First-principles data

1. La2 Rh1 Zn1 (P2₁/m): r2SCAN meta-GGA average Bader charge of La 1.20 e, average Bader charge of Rh -1.57 e, average Bader charge of Zn -0.82 e
2. Ba1 F4 O1 V1 (Fdd2): r²SCAN+U average Bader charge of Ba 1.76 e, average Bader charge of V 2.23 e, average Bader charge of O -0.90 e, average Bader charge of F -0.77 e
3. Ag4 La1 Mg2 (I4/mmm): r2SCAN meta-GGA average Bader charge of La 1.53 e, average Bader charge of Mg 1.48 e, average Bader charge of Ag -1.12 e
4. Mo2 O12 P3 Sr1 (P-1): r²SCAN+U average Bader charge of Sr 1.73 e, average Bader charge of Mo 2.33 e, average Bader charge of P 3.90 e, average Bader charge of O -1.51 e
5. Ga5 In2 Sn2 (C2/m): r2SCAN meta-GGA average Bader charge of In 0.21 e, average Bader charge of Ga -0.10 e, average Bader charge of Sn 0.03 e
6. I6 In1 Rb2 Y1 (R3): r²SCAN+rVV10 average Bader charge of Rb 0.86 e, average Bader charge of Y 1.97 e, average Bader charge of In 0.65 e, average Bader charge of I -0.72 e
7. VMoC (P3m1): r2SCAN meta-GGA average Bader charge of V 1.13 e, average Bader charge of Mo 0.50 e, average Bader charge of C -1.63 e
8. cotunnite hafnium oxide (Pnma): r2SCAN meta-GGA average Bader charge of Hf 2.71 e, average Bader charge of O -1.36 e
9. Ca2 La1 Y1 (P4mm): r2SCAN meta-GGA average Bader charge of Ca 0.71 e, average Bader charge of La -0.47 e, average Bader charge of Y -0.81 e
10. Ba1 In9 Pt2 (P6/mmm): r2SCAN meta-GGA average Bader charge of Ba 1.28 e, average Bader charge of Pt -1.30 e, average Bader charge of In 0.15 e
11. Al5 Cu1 Rh6 (Cmmm): r2SCAN meta-GGA average Bader charge of Rh -1.76 e, average Bader charge of Cu 0.16 e, average Bader charge of Al 2.08 e
12. CaPd2In2 (P21/m): r2SCAN meta-GGA average Bader charge of Ca 1.41 e, average Bader charge of Pd -0.93 e, average Bader charge of In 0.23 e
13. Ag7 Mg2 Sb2 Zn1 (Cmmm): r2SCAN meta-GGA average Bader charge of Mg 1.59 e, average Bader charge of Ag -0.24 e, average Bader charge of Zn 0.36 e, average Bader charge of Sb -0.92 e
14. Ca1 O6 P2 Rb2 (R-3m): r2SCAN meta-GGA average Bader charge of Rb 0.87 e, average Bader charge of Ca 1.67 e, average Bader charge of P 3.03 e, average Bader charge of O -1.58 e
15. ScIr2Zn (P4/mmm): r2SCAN meta-GGA average Bader charge of Sc 1.61 e, average Bader charge of Ir -1.00 e, average Bader charge of Zn 0.39 e
16. Mo5 Si2 V1 (P-4m2): r2SCAN meta-GGA average Bader charge of V 0.89 e, average Bader charge of Mo 0.11 e, average Bader charge of Si -0.72 e
17. Rh1 S6 Zr3 (R-3): r2SCAN meta-GGA average Bader charge of Rh 0.44 e, average Bader charge of Zr 2.03 e, average Bader charge of S -1.09 e
18. Po1 Se5 Tl4 (I4/m): r²SCAN+rVV10 average Bader charge of Tl 0.60 e, average Bader charge of Po 0.95 e, average Bader charge of Se -0.67 e
19. Au2 Bi2 In2 Pt1 (C2/m): r²SCAN+rVV10 average Bader charge of Pt -0.92 e, average Bader charge of Au -0.69 e, average Bader charge of In 0.75 e, average Bader charge of Bi 0.40 e
20. 6H-cadmium iodide (P-3m1): r²SCAN+rVV10 average Bader charge of Cd 0.90 e, average Bader charge of I -0.45 e
21. Au4 In1 La1 (F-43m): r2SCAN meta-GGA average Bader charge of La 1.66 e, average Bader charge of Au -0.47 e, average Bader charge of In 0.22 e
22. Cs3 Mo1 S3 (C2/m): r²SCAN+rVV10 average Bader charge of Cs 0.79 e, average Bader charge of Mo 1.07 e, average Bader charge of S -1.15 e
23. Fr3 O9 Sb5 (P31m): r²SCAN+rVV10 average Bader charge of Fr 0.88 e, average Bader charge of Sb 1.80 e, average Bader charge of O -1.30 e
24. Tl5PaSe5 (C2/m): r²SCAN+rVV10 average Bader charge of Tl 0.52 e, average Bader charge of Pa 2.13 e, average Bader charge of Se -0.94 e